Task: estimate the r²SCAN result for a neutral Y-site vacancy (site 3 of 3) in InSc₂Y₃P₆ (P3m1) (periodic cell with 48 atoms).
Answer: electronic density of states near the Fermi level (within about 0.4 eV) 0.262 states/eV per atom

Task: estimate the rev-vdW-DF2 result for a neutral Se-site vacancy in osmium diselenide (OsSe₂) (Pa3̄) (periodic cell with 24 atoms).
Answer: electronic density of states near the Fermi level (within about 0.4 eV) 0.264 states/eV per atom

Q: What does PBEsol give for neutral interstitial O in Au₃Pd (I4/mmm) (periodic cell with 32 atoms)?
A: The electronic density of states near the Fermi level (within about 0.4 eV) is 0.361 states/eV per atom.

Q: What does MS2 give for O substituting for N (site 1 of 2) in B3N2P (P3m1) (25% O)?
A: The electronic density of states near the Fermi level (within about 0.4 eV) is 0.059 states/eV per atom.

Q: What does PBE+U give for Ba₂SbVO₆ (Fm3̄m) (remark: doubtful)?
A: The electronic density of states near the Fermi level (within about 0.4 eV) is 0.329 states/eV per atom and the spin polarization near E_F is 100 %.

Q: What does PBEsol give for Si₄GeC (Pm)?
A: The electronic density of states near the Fermi level (within about 0.4 eV) is 0.226 states/eV per atom.

Task: estimate the PBEsol result for a neutral Ge-on-Si antisite in Hf2V2GeSi (P4mm) (24-atom cell).
Answer: electronic density of states near the Fermi level (within about 0.4 eV) 0.460 states/eV per atom

Task: estimate the PBEsol result for a neutral Ti vacancy (next to 6 N) in Ti3CN2 (P-3m1) (24-atom cell).
Answer: electronic density of states near the Fermi level (within about 0.4 eV) 0.242 states/eV per atom